Simulation summary

According to r2SCAN, Fe5Pd in Cmmm has a theoretical band gap of 0.00 eV.
At the r2SCAN level, V5Cr in Cmmm shows a site moments (Cr) of -1.15 μB.
According to r2SCAN, BiP$_2$O$_7$ in P2$_1$/c has an electrons per atom (filled shells, O 2p) of 5.0 and a band centre from the Fermi level (filled shells, O 2p) of -3.51 eV.
At the r2SCAN level, PtFeSc$_2$ in P4/mmm shows a mean Bader charge (Sc) of 1.51 e, a mean Bader charge (Fe) of -1.26 e and a mean Bader charge (Pt) of -1.76 e.
According to r2SCAN, Ir$_4$Y$_5$Ge$_{10}$ in P4/mbm has a bulk modulus of 126 GPa.
At the r²SCAN+rVV10 level, C12H10Cl3N2Sb in P-1 shows a mean Bader charge (N) of -1.36 e, a mean Bader charge (H) of 0.10 e, a mean Bader charge (C) of 0.16 e, a mean Bader charge (Sb) of 1.72 e and a mean Bader charge (Cl) of -0.64 e.
According to r2SCAN, InTiIr$_2$ in P4/mmm has a shear modulus of 81.6 GPa, a Young's modulus of 216 GPa, a Poisson ratio of 0.33, a density of 14.3 g/cm³, a hydrostatic bulk modulus of 206 GPa and a universal anisotropy index of 0.35.
According to r2SCAN, Pd$_3$MgAg$_4$O$_8$ in C2/m has a states at the Fermi level per eV per atom of its element (Ag 4d) of 0.048, a states at the Fermi level per eV per atom of its element (Pd 4d) of 0.61 and a states at the Fermi level per eV per atom of its element (O 2p) of 0.19.